First-principles data

DFT-r2SCAN run on YCoAl2 (space group #63), (130) slab, non-spin-polarized finished: surface energy = 1.51 J/m²
DFT-r2SCAN run on Dy2MnIr3 (space group #194), (11-23) slab finished: surface energy = 1.97 J/m²
r2SCAN+rVV10 run on Na2HgSnTe4 (space group #82), (100) slab finished: surface energy = 0.32 J/m²
DFT-r2SCAN run on BaCaO2 (space group I41/amd), (100) surface finished: surface energy = 0.47 J/m²
r2SCAN+rVV10 run on Zr5N2 (space group #15), (001) slab finished: surface energy = 2.44 J/m²
DFT-r2SCAN run on TiCr2AlC2 (space group #194), (0001) slab finished: surface energy = 2.29 J/m²
r2SCAN+rVV10 run on Mg5Pd3 (space group #140), (111) slab finished: surface energy = 1.20 J/m²
DFT-r2SCAN run on YTiNbO6 (space group #14), (001) slab finished: surface energy = 1.14 J/m²